When a Zn atom (bonded to 4 O; 3.71 Å from the defect) at an O vacancy (charge +2; the missing O was bonded to 3 Ga; nearest metals Ga at 1.5 Å, Ga at 2.0 Å, Ga at 2.8 Å, Ga at 3.0 Å and Ga at 3.4 Å) in a-Ga-Zn-O (cation ratio Ga:Zn = 5:1) is calculated with r²SCAN (remark: not checked against measurements; a learned potential made the glass; without the cell's charged background, about 0.2 eV higher per unit of positive charge; with the core hole its sign may differ), the Zn 1s binding energy shift without final-state effects, relative to the Zn average in the defect-free film is 0.08 eV and the change in the atom's initial-state Zn 1s binding energy on introducing the defect is -0.31 eV.